transition-state theory on HSE06-D3(BJ)//r2SCAN+rVV10 predicts that the reaction O-H* + Ru(dmbd)(CO)3 → O-Ru(CO)3(dmbd·H)* (Ru(dmbd)(CO)3 = tricarbonyl(2,3-dimethylbutadiene)ruthenium) at a full inhibitor layer of trimethoxy(propyl)silane (bound by Si(nPr)(OMe)3 + H* → SiC5H13O2* + CH4O; 2.8 per nm²), less one molecule per cell, on non-crystalline SiO2 with 4.1 surface OH groups per square nanometer (cell footprint 1.45 nm², gas pressure set to 10 Pa) (remark: not checked against measurements; an unconfirmed saddle; one patch of a glass that a learned potential made; the slab has a lower form; with estimated vibrations) has a log10 of the rate constant of the reaction from the adsorbed state in s⁻¹ (250 °C) of -9.5.